First-principles data

compound, symmetry, theory, L* (CIELAB colour), color coordinate a*, CIELAB b*, CIELAB chroma C*
LaNb2Ir2, "I4/mmm, no. 139", r2SCAN meta-GGA, 77, -1, 3, 4
Li5URh6, Cmmm, r2SCAN meta-GGA, 81, 1, 2, 3
Y2Ir7, "R-3m, no. 166", r2SCAN meta-GGA, 84, 0.00, 6, 6
PdCu6Au, "P4/mmm, no. 123", r2SCAN meta-GGA, 85, 2, 8, 8
BaCaPdSi3, "Fmmm, no. 69", r2SCAN meta-GGA, 66, 3, -1, 3
Hf6RuRh5, "Cmmm, no. 65", r2SCAN meta-GGA, 67, 11, 4, 12
La2Au4Ga3Al, P-4m2, r2SCAN meta-GGA, 80, -5, 7, 9
La4PTe3, "R-3m, no. 166", r2SCAN+rVV10, 49, -3, -10, 11
Pd3Te, Fm-3m, r2SCAN meta-GGA, 79, -6, 10, 12
Ta3CS3, "P2_1/m, no. 11", r2SCAN meta-GGA, 76, -4, 3, 5
Rh2Cu, P-3m1, r2SCAN meta-GGA, 89, 0.00, 4, 4
Sr3CrTa2O9, P-3m1, r2SCAN+U, 35, -7, -7, 10
Sc4Rh2InGa, R-3m, r2SCAN meta-GGA, 61, 5, -15, 16
SrRh2GaGe, P4/nmm, r2SCAN meta-GGA, 79, 2, 3, 4
La4Ir2Ag5, "P2/m, no. 10", r2SCAN meta-GGA, 77, 2, 5, 5
ScAgGe2, P4/mmm, r2SCAN meta-GGA, 83, 0.00, 0.00, 0.00
Ba2PdCuBi2, "P-6m2, no. 187", r2SCAN+rVV10, 71, -9, 12, 15
YSc2Ni4Si4, "Immm, no. 71", r2SCAN meta-GGA, 75, -2, 1, 2
Zr3AuP, "Cmcm, no. 63", r2SCAN meta-GGA, 77, 3, 9, 9
AgGa2, "P4/mmm, no. 123", r2SCAN meta-GGA, 87, -1, -3, 3
BaNiSi2, "R-3m, no. 166", r2SCAN meta-GGA, 66, 1, -3, 3
Cu4BiP10, "R3m, no. 160", r2SCAN meta-GGA, 68, 2, -3, 3
BaPd3Sn2, "P6mm, no. 183", r2SCAN meta-GGA, 74, 0.00, 1, 1
LaYPdAg, "Amm2, no. 38", r2SCAN meta-GGA, 75, 0.00, 5, 5